Simulation summary

An antimony substitutional on tellurium in a sheet of S4 Te1 Zr1 (site fraction 1/6) was studied in r²SCAN (remark: doubtful), where its substitution energy equals -0.67 eV. Within r²SCANh, Al1 As2 Ga3 P2 (Amm2, No. 38) is found to have a calculated largest spacing between adjacent energy levels near the Fermi level of 2.002 eV and a calculated E<sub>gap</sub> (HOMO-LUMO) of 2.002 eV. Ag6 Ca1 Ga4 (P-6m2, No. 187) was studied in TPSS, where its density of states N(E) averaged over approximately E<sub>F</sub> ± 0.4 eV equals 0.349 states/eV per atom. Within r²SCAN, a neutral vacancy on the germanium sublattice (4-fold site) in Ge3 La2 Rh4 Si1 (P-4m2, No. 115) (supercell size: 40 atoms) is found to have an average outward displacement of the defect's nearest neighbors of -0.586 Å and a maximum change in position of a host atom of 0.587 Å. Within r²SCAN, Hf1 N2 Ti2 (100) (Immm, No. 71) (6.2 Å thin film) is found to have a density of states N(E) averaged over approximately E<sub>F</sub> ± 0.2 eV of 0.639 states/eV per atom. Rh3 Zn2 Zr1 (P-3m1, No. 164) was studied in HSE12s, where its density of states N(E) averaged over approximately E<sub>F</sub> ± 0.4 eV equals 0.281 states/eV per atom. The (100) surface of Na2LiPSe4 (I-4) (7.1 Å film) was studied in PET-OMAD-S+D3(BJ) (machine-learned potential), where its specific surface energy equals 0.44 J m⁻². Within PBEsol+SOC, a rhodium substitutional on hafnium in rocksalt hafnium(IV) carbide (Fm-3m, No. 225) (site fraction 1/16) is found to have a density of states N(E) averaged over approximately E<sub>F</sub> ± 0.4 eV of 0.236 states/eV per atom. In substituting for Ag (10-fold site) in SrAg8Ga4 (P-1) (1 in 16) was studied in DFT-LDA (remark: doubtful: it includes the strain energy of another functional's geometry), where its substitution energy equals 0.25 eV. Within HSE06+D3(BJ), As substituting for S (site 1 of 3) in HfSnS3Se (P-1) (1 in 12) is found to have a calculated largest spacing between adjacent energy levels near the Fermi level of 0.628 eV, a calculated E<sub>gap</sub> (HOMO-LUMO) of 0.000 eV, a total magnetic moment per cell of 1 Bohr magnetons and a largest local magnetic moment (spin contribution) of 0.393 Bohr magnetons. Within GGA-PBEsol, As1 Ba2 Hg1 Sb1 (010) (P2<sub>1</sub>/m, No. 11) (7.1 Å thin film) is found to have a calculated direct gap E<sub>g</sub>,dir of 0.380 eV. A tantalum substitutional on antimony in Cu3 Sb1 Se4 (I-42m, No. 121) (site fraction 1/4) was studied in r²SCAN, where its substitution energy equals -1.54 eV. A neutral vacancy on the nickel sublattice in B2 Ca1 La1 Ni6 Pt2 (P6/mmm, No. 191) (36 atoms per supercell, pure elements as reference) was studied in r²SCAN, where its defect formation energy equals 1.83 eV. K1 Na1 Pb4 Rb2 Sb4 (Cm, No. 8) was studied in r²SCAN, where its incompressibility equals 20 GPa. Within PET-OMat-S (machine-learned potential), Al8 Ca1 Cu2 Pt2 Sr3 (Cm, No. 8) is found to have an incompressibility of 57 GPa. Within r²SCAN+rVV10, the (001) surface of YNi4Sn6 (I-42m) (9.3 Å film) is found to have a specific surface energy of 0.80 J m⁻². The (10-10) surface of Y3Ni2AuIn3 (P-62m) (13.0 Å film) was studied in AM05 (remark: doubtful), where its density of states N(E) averaged over approximately E<sub>F</sub> ± 0.2 eV equals 0.757 states/eV per atom. Cd2 Mg1 O4 Zn1 (Cm, No. 8) was studied in DFT-LDA (remark: doubtful: it includes the strain energy of another functional's geometry), where its enthalpy of formation equals -1.75 eV atom⁻¹. Ba1 Fe4 Se8 Sr1 (P4/m, No. 83) was studied in HSE (remark: not the ground state), where its magnetization M equals 0.86 μB per atom. Sb substituting for Au in A15 V3Au (Pm-3n) (25% Sb) was studied in r²SCAN, where its density of states N(E) averaged over approximately E<sub>F</sub> ± 0.4 eV equals 1.139 states/eV per atom. AgCu4Zn8 (C2/m) was studied in r²SCAN+D4, where its density of states N(E) averaged over approximately E<sub>F</sub> ± 0.4 eV equals 0.195 states/eV per atom. Within MACE-MPA-0+D3(BJ) (machine-learned potential), Br6 Cd1 In1 Rb1 (P312, No. 149) is found to have an incompressibility of 13 GPa. Within r²SCAN, a lanthanum substitutional on radium in Nb1 O6 Ra2 V1 (I4/mmm, No. 139) (site fraction 1/6) (remark: not the ground state) is found to have a density of states N(E) averaged over approximately E<sub>F</sub> ± 0.4 eV of 0.170 states/eV per atom, a spin polarization near the Fermi level of 97.34 %, a total magnetic moment per cell of 7 Bohr magnetons and a largest local magnetic moment (spin contribution) of 2.066 Bohr magnetons. A neutral copper self-interstitial in Cu1 Ga1 N2 Ti4 (P-6m2, No. 187) (supercell size: 32 atoms) was studied in rMS-RPBEl, where its density of states N(E) averaged over approximately E<sub>F</sub> ± 0.4 eV equals 0.546 states/eV per atom.